Calculated properties

ZrPt5Zn4 in P4/mmm, (110) surface, 8.2 Å film by r2SCAN+SOC → vacuum work function 4.5 eV
AuPtTi, (001) thin film, thickness: approx. 8 Å, indexing: ordered cell, substitution: Zn for outermost Au by PBEsol → vacuum work function 4.5 eV